{"formula": "(001) AgLaSrTe3 surface", "sg": "Cmcm, orthorhombic", "case": "terminated by a half-occupied layer of SrAgTe, with Te beneath", "xc": "r2SCAN+rVV10", "shift of the outer Sr atoms toward the vacuum, relative to the slab midplane [Å]": -0.79, "shift of the outer Te atoms toward the vacuum, relative to the slab midplane [Å]": 0.22, "shift of the outer Ag atoms toward the vacuum, relative to the slab midplane [Å]": -0.35}
{"formula": "CrN (chromium nitride)", "sg": "P63/mmc, hexagonal", "case": "(10-10) facet, N-terminated, with 2 Cr beneath", "xc": "r²SCAN", "shift of the outer N atoms toward the vacuum, relative to the slab midplane [Å]": -0.14}
{"formula": "C4H4BrCsN2O3", "sg": "P21/c", "case": "(100) surface, ending in H over H and O", "xc": "r2SCAN+rVV10", "shift of the outer H atoms toward the vacuum, relative to the slab midplane [Å]": 0.32}
{"formula": "(100) CuYO3 surface", "sg": "Pbcm, orthorhombic", "case": "YO2-terminated, with O beneath", "xc": "r²SCAN", "shift of the outer O atoms toward the vacuum, relative to the slab midplane [Å]": -0.04, "shift of the outer Y atoms toward the vacuum, relative to the slab midplane [Å]": -0.23}